Simulation summary

Formula & Space group & Case & Method & Result \\
\hline
2H-GeSi & - & - & DFT (LDA) & ΔH_f 0.0 eV atom⁻¹ \\
L12 LuPt₃ & - & - & DFT (r2SCAN) & D(E) averaged from about 0.2 eV below to about 0.2 eV above E_F 0.675 states/eV per atom; average band velocity magnitude at E_F 4.148 10⁵ m/s \\
w-BN & - & applied [11-20]–[0001] shear of +2.25% & DFT-PBEsol & mean nearest-neighbour (NN) spacing 1.553 Å; shortest bond length from B to its first coordination sphere 1.553 Å; maximum first-shell B–neighbour separation r_max 1.575 Å \\
As₃In₄Sb & I-42m & - & DFT (LDA) & ΔH_f -0.2 eV atom⁻¹ \\